Computed values

Q: What does HSE06+D3 give for C₇H₇BrO₄ (#2)?
A: The mass density is 1.912 g/cm3, the nearest-neighbor distance averaged over all atoms is 1.155 angstrom, the a-axis lattice constant is 3.872 angstrom, the b is 8.201 angstrom, the c-axis length is 13.05 angstrom and the mean first-shell distance at the Br site is 1.886 angstrom.